DFT results

crystal	symmetry	theory	result
ZrCo₃P₂	C2/m	DFT (r2SCAN)	shortest Co–P distance 2.11 Å; shortest Zr–P distance 2.73 Å; shortest Zr–Co distance 2.77 Å
Y5BiTe4	Immm	r2SCAN+rVV10	shortest Y–Te distance 3.07 Å; shortest Y–Bi distance 3.08 Å
Ni4Cu3Si	I4/mmm	DFT (r2SCAN)	shortest Ni–Cu distance 2.39 Å; shortest Ni–Si distance 2.39 Å
Nb2V4W3	P-3m1	DFT (r2SCAN)	shortest Nb–V distance 2.66 Å; shortest V–W distance 2.66 Å; shortest V–V distance 2.67 Å
Mg₂Pt₉Cu	P4/mmm	DFT (r2SCAN)	shortest Pt–Cu distance 2.73 Å; shortest Pt–Pt distance 2.73 Å; shortest Mg–Pt distance 2.76 Å
C26H24Cd2N6O14	P-1	r2SCAN+rVV10	shortest N–Cd distance 2.23 Å
CaCu₂GeSe₄	I-42m	DFT (r2SCAN)	shortest Ge–Se distance 2.38 Å; shortest Cu–Se distance 2.45 Å; shortest Ca–Se distance 2.85 Å
Sc2RhB6	Pbam	DFT (r2SCAN)	shortest B–B distance 1.72 Å; shortest Rh–B distance 2.27 Å; shortest Sc–B distance 2.48 Å